Formula	Symmetry	System	Method	Remark	Surface energy [J/m2]
tetragonal Ti2WB2(1 0 0)	P4/mbm, tetragonal	6.0 Å film	TM	doubtful: it includes the strain energy of another functional's geometry	3.84
orthorhombic Ag2Cu7(1 1 0)	Immm, orthorhombic	8.4 Å film	GAM	doubtful: it includes the strain energy of another functional's geometry	1.03
Co3Ni2Ag	P-6m2	(11-20) surface, 3.8 Å film	r2SCAN	-	1.99
monoclinic Nb4W3(0 1 0)	Cm, monoclinic	6.4 Å film	r2SCAN	-	3.32
ilmenite-type calcium metastannate(10-11)	-	13.6 Å film	rigid-ion Morse (force field)	-	1.65
tetragonal HfRhPtIn(1 0 0)	I-4m2, tetragonal	8.4 Å film	HSE06	doubtful: it includes the strain energy of another functional's geometry	1.78
Pt6NiZn2	Fmmm	(010) surface, 11.2 Å film	PBEsol	-	2.06
monoclinic Cu2InGaSe2Te2(1 0 0)	C2, monoclinic	11.8 Å film	PET-OMAD-S (machine-learned potential)	-	0.54